cubic Sc2IrCo [Fm-3m] by DFT (r2SCAN) => magnetic moment 0.10 Bohr magnetons per atom
tetragonal MnFeNi4Ga2 [P4/mmm], uniaxial [001] strain of +3% by hybrid DFT (HSE06) (remark: doubtful: it relaxed to a cell whose proportions differ from the given one's by over 8%) => magnetic moment 1.20 Bohr magnetons per atom
orthorhombic Y2FeC [Immm], opposite spins on successive (001) layers by DFT (r2SCAN) => magnetic moment 0.00 Bohr magnetons per atom
orthorhombic MnPtBi2O8 [Cmmm] by optPBE-vdW => magnetic moment 0.24 Bohr magnetons per atom
AgMnS2 [R3m], on the lattice of AgMnSe2 by hybrid DFT (HSE06) => magnetic moment 1.00 Bohr magnetons per atom
BaGd2Se3 [C2/m] by DFT (r2SCAN) => magnetic moment 0.00 Bohr magnetons per atom
rhombohedral IrCo4Ni2 [R3m] by BEEF-vdW => magnetic moment 1.17 Bohr magnetons per atom
triclinic CuFeCl3I [P1] by DFT (LDA) (remark: not the ground state) => magnetic moment 0.83 Bohr magnetons per atom